First-principles data

We ran r2SCAN+rVV10 on zinc-blende GaP [F-43m] and found that its zero-frequency permittivity ε(0) used in polaron modelling is 11.3 and its ⟨ħω_LO⟩ is 50 meV.